Computed values

With rev-vdW-DF2, we obtain for SiOC(CH3)(CHC(CH3)(O)) adsorbed on Co/Si-terminated CoSi2(110) a shortest bond from adsorbate C to surface Co of 2.11 Å, a shortest bond from adsorbate O to surface Si of 1.69 Å, a shortest bond from adsorbate Si to surface Co of 2.44 Å, a shortest bond from adsorbate Si to surface Si of 2.58 Å, a longest C-C bond length within the adsorbate of 1.53 Å and a longest C-O bond length within the adsorbate of 1.47 Å.